Calculated properties

CH3NC(CH3)O(ads) on Ni(111) by rev-vdW-DF2 => shortest bond from adsorbate N to surface Ni 1.92 Å, shortest bond from adsorbate O to surface Ni 1.91 Å, longest C-N bond length within the adsorbate 1.47 Å, C-C bond length within the adsorbate 1.51 Å, C-O bond length within the adsorbate 1.29 Å
benzotriazole adsorbed on bare NiAl(110), molecular adsorption, coverage 1.08 nm⁻² by vdW-DF2 => shortest bond from adsorbate N to surface Ni 2.00 Å
SiCl3N(C(CH3)(NCH3))(CH3) surface species on (100)-oriented, Ni-terminated delta-Ni2Si (axes chosen so that b < a < c) by rev-vdW-DF2 (remark: a lower, chelated state may have been missed; some starts fell apart, so it may be short-lived) => shortest bond from adsorbate N to surface Ni 1.98 Å, shortest bond from adsorbate Cl to surface Ni 2.36 Å, longest C-N bond length within the adsorbate 1.48 Å, C-C bond length within the adsorbate 1.50 Å, N-Si bond length within the adsorbate 1.73 Å, longest Si-Cl bond length within the adsorbate 2.08 Å
N2/NiSi(010), clean surface, Pnma setting (b shortest), molecular adsorption, coverage 0.89 nm⁻² by RPBE (remark: the thin slab distorts; the surface is metastable, as it has a lower form) => shortest bond from adsorbate N to surface Ni 1.90 Å